When RbNa$_2$SbO$_4$ in I$\bar{4}$2m, tetragonal is calculated with MACE-MPA-0 (machine-learned potential), the incompressibility is 35 GPa.
We ran HSE on the (110) surface of Ti2W in I4/mmm (13.5 Å film) (remark: doubtful: it includes the strain energy of another functional's geometry) and found that its surface energy is 2.3 J/m^2.
When a substitutional As impurity at the B site (As$_{B}$) in w-boron nitride in P6$_3$mc, hexagonal (1 in 36) is calculated with r2SCAN+SOC, the substitution energy E$_{sub}$ is 12.6 eV.
When a neutral native Na interstitial (Na$_{i}$) in Cs$_2$NaTlF$_6$ in Fm$\bar{3}$m, cubic (40-atom cell) is calculated with r²SCAN (remark: doubtful), the cell spin magnetic moment is 0.926 Bohr magnetons and the highest spin magnetic moment among all atomic sites is 0.115 Bohr magnetons.
When Au$_2$Ag in I4$_1$/amd, tetragonal is calculated with SCAN, the DOS within ~0.4 eV of E$_F$ is 0.297 states/eV per atom.
We ran GAM on Cs$_2$Hg$_2$Br$_2$ICl$_3$ in Pm, monoclinic and found that its average volume per atom is 45 Å³/atom.
We ran PBEsol+DMFT on a substitutional Br impurity at the Te site (Br$_{Te}$) (next to 1 Pd, 2 Pt and 1 Se) in PtPdTe$_2$Se$_2$ in Pc, monoclinic (1 in 8) and found that its largest paramagnetic-state d-shell local moment at long times is 0.052 Bohr magnetons and its largest instantaneous d-shell magnetic moment is 0.824 Bohr magnetons.
When a neutral vacancy on the Si sublattice (V$_{Si}$) (next to 4 Si) in a sheet of Si$_2$Se (24-atom cell) is calculated with r²SCAN (remark: doubtful), the conduction band minimum below the vacuum level is 4.7 eV.